- methylated amorphous SiO2 (a model of SiOCH), with 2.8 Si-CH3 and 1.4 OH per nm², (dimethylamino)dimethyl(3,3,3-trifluoropropyl)silane adsorbed, 1.45 nm² cell: transition-state theory on HSE06-D3(BJ)//r²SCAN+rVV10 (remark: not checked against measurements; one patch of a glass that a learned potential made; the slab may have a lower form) Arrhenius E_des for intact molecular desorption at 250 °C 0.86 eV, log10 of the molecular desorption rate constant in s⁻¹ at 150 °C 8.6, log10 of the molecular desorption rate constant in s⁻¹ at 250 °C 10.5, log10 of the molecular desorption rate constant in s⁻¹ at 350 °C 11.9, log10 of the molecular desorption rate constant in s⁻¹ at 450 °C 12.8